With TM, we obtain for MgHf$_3$Ti$_2$Ni$_6$ [Immm] a density of states within about 0.4 eV of the Fermi level of 0.871 states/eV per atom.
With HSE06+D3(BJ), we obtain for a neutral Se$_\text{Sn}$ center (site 2 of 2) in TaTi$_2$Sn$_2$Se$_{10}$ [P3m1] (supercell of 45 atoms) a density of states within about 0.4 eV of the Fermi level of 0.223 states/eV per atom.
Calculations on Nb4VGe3 [I4/mcm] with HSE12s yield a density of states within about 0.4 eV of the Fermi level of 0.433 states/eV per atom.
With r²SCAN, we obtain for Sn substituting for Ru in Ru4Cu3O12 [Im-3] (12.5% Sn) a density of states within about 0.4 eV of the Fermi level of 0.597 states/eV per atom.
Calculations on a neutral Va$_\text{C}$ center in LaV$_2$Si$_2$C [P4/mmm] (supercell of 24 atoms) with GGA-PBEsol yield a density of states within about 0.4 eV of the Fermi level of 0.745 states/eV per atom.
Calculations on Hf4NbC4 [I4/m] with r²SCAN+D3(BJ)-ATM yield a density of states within about 0.4 eV of the Fermi level of 0.377 states/eV per atom.
Calculations on a neutral Ge vacancy (next to 6 Hf and 3 Ti) in HfTiGe [P31m] (27-atom cell) with GGA-PBEsol yield a density of states within about 0.4 eV of the Fermi level of 0.743 states/eV per atom.
Calculations on a Mo$_\text{W}$ center (next to 4 Ta and 4 W) in Ta$_2$W$_5$ [R-3m] (on 1 of 20 sublattice sites) with r²SCAN yield a density of states within about 0.4 eV of the Fermi level of 0.396 states/eV per atom.